First-principles data

alpha-GaN, Cd–Zn complex (Cd(Ga)–Zn(Ga)), charge -1, spin 1/2, about C1 symmetry, nucleus: Ga with 4 N at 1.92 to 1.96 Å, 3.54 Å from the atom with the most spin | DD-PBE0 on HSE06 geometries (remark: the isotropic part lacks core polarization) | ⁶⁹Ga isotropic hyperfine coupling -21.8 MHz | Ga-69 dipolar hyperfine constant A_dip (A∥ = A_iso + 2A_dip) 0.44 MHz